DFT results

r2SCAN+rVV10 predicts that Cl2 Tl1 [I4₁/a, tetragonal] has an elastic constant (C11) of 27.8 GPa, an elastic constant (C12) of 19.0 GPa, an elastic constant (C13) of 15.2 GPa, an elastic constant (C33) of 25.0 GPa, an elastic constant (C44) of 5.4 GPa and an elastic constant (C66) of 7.4 GPa.

r2SCAN+U gives elpasolite Rb₂NaCrF₆ an elastic constant (C11) of 90.8 GPa, an elastic constant (C12) of 27.9 GPa and an elastic constant (C44) of 27.9 GPa.

DFT (r2SCAN) predicts that Cu1 Mg1 Pd1 Sr1 [R3m, rhombohedral] has an elastic constant (C11) of 96.3 GPa, an elastic constant (C12) of 41.7 GPa, an elastic constant (C13) of 22.0 GPa, an elastic constant (C33) of 64.5 GPa, an elastic constant (C44) of 17.8 GPa and an elastic constant (C14) of -1.1 GPa.

DFT (r2SCAN) predicts that As4 Ca2 Hf1 Zr1 [P2/m, monoclinic] has an elastic constant (C46) of 19.4 GPa.

DFT (r2SCAN) predicts that Dy1 Pd1 Sb1 [P6₃mc, hexagonal] has an elastic constant (C11) of 165 GPa, an elastic constant (C12) of 96.2 GPa, an elastic constant (C13) of 53.0 GPa, an elastic constant (C33) of 133 GPa and an elastic constant (C44) of 55.5 GPa.

DFT (r2SCAN) gives MgHfO3 [Pnma] an elastic constant (C44) of 99.3 GPa, an elastic constant (C55) of 102 GPa and an elastic constant (C66) of 79.4 GPa.

r2SCAN+rVV10 gives Cu1 F1 O2 [C222₁, orthorhombic] an elastic constant (C44) of 68.6 GPa, an elastic constant (C55) of 49.4 GPa and an elastic constant (C66) of 12.1 GPa.

r2SCAN+U gives Mg(VO)₂(PO₄)₂·4H₂O [I4/m, tetragonal] an elastic constant (C11) of 163 GPa, an elastic constant (C12) of 58.8 GPa, an elastic constant (C13) of 39.5 GPa, an elastic constant (C33) of 125 GPa, an elastic constant (C44) of 19.0 GPa and an elastic constant (C66) of 39.3 GPa.

r2SCAN+rVV10 predicts that H8 N3 O2 P1 [P2₁/c, monoclinic] has an elastic constant (C46) of -1.4 GPa.

r2SCAN+rVV10 predicts that Cu1 Rh2 Sr4 Zn1 [P6̄m2, hexagonal] has an elastic constant (C11) of 71.4 GPa, an elastic constant (C12) of 35.0 GPa, an elastic constant (C13) of 9.5 GPa, an elastic constant (C33) of 35.6 GPa and an elastic constant (C44) of 3.8 GPa.

r2SCAN+U gives Ba1 O17 V10 [C2/c, monoclinic] an elastic constant (C46) of 6.0 GPa.

DFT (r2SCAN) gives Al1 Ba6 In1 [I4/mmm, tetragonal] an elastic constant (C11) of 27.2 GPa, an elastic constant (C12) of 6.2 GPa, an elastic constant (C13) of 7.8 GPa, an elastic constant (C33) of 17.5 GPa, an elastic constant (C44) of 7.9 GPa and an elastic constant (C66) of 9.5 GPa.